Within DFT-PBE, an atomically thin sheet of VSe2 (remark: doubtful) is found to have a density of states within about 0.2 eV of the Fermi level of 0.477 states/eV per atom, a spin polarisation near the Fermi level of -9.93 % and a largest spin moment on one atom of 0.726 μB.
ordered TaW0.5Mo0.5Se4 (Imm2, no. 44) was studied in r2SCAN+rVV10, where its density equals 8.172 g/cm³, its mean distance to the nearest neighbour equals 2.563 Å, its lattice constant a equals 3.384 Å, its lattice constant b equals 26.08 Å, its lattice constant c equals 5.863 Å and its mean distance from the Ta site to its 6 nearest neighbours equals 2.581 Å.
Within optB88-vdW, BaTeF6 (Fdd2, no. 43) (+1% [010] uniaxial strain) is found to have an electron effective mass of 3.83 m_e.
Within MACE-MPA-0 (machine-learned potential), Re2RuPtSi2 (Pmn21) (+1.6% biaxial strain in the (010) plane) is found to have a volume of 13.9 Å³/atom.